Computed values

| crystal | space group | system | functional | result |
|---|---|---|---|---|
| dysprosium platinum silicide Dy$_{2}$Pt$_{5}$Si$_{2}$ | P4/mmm, No. 123 | - | PET-OMat-S (machine-learned potential) | C$_{44}$ 80.57 GPa; Poisson's ratio (Hill) 0.346; longitudinal sound velocity v$_{l}$ (polycrystalline) 3.969 km/s; aggregate shear-wave velocity V$_{S}$ 1.925 km/s; Θ$_{D}$ (elastic) 248.7 K |
| MnFeAu$_{4}$Pd$_{3}$ intermetallic | P$\bar{1}$, No. 2 | P-1 order with 67% unlike pairs | PBEsol | E$_{f}$ -0.09 eV atom⁻¹ |
| BaCaMnCoO$_{5}$ | I4/mmm, No. 139 | +2% uniaxial strain along [001] | PBEsol | N(E) within ~0.4 eV of E$_{F}$ 0.463 states/eV per atom; spin polarization near the Fermi level -37.58 %; highest spin magnetic moment among all atomic sites 2.995 Bohr magnetons |
| palladium selenide Pd$_{3}$Se$_{4}$ | C2/m, No. 12 | -1% uniaxial strain along [100] | HSE06 | calculated bandgap energy 0.00 eV |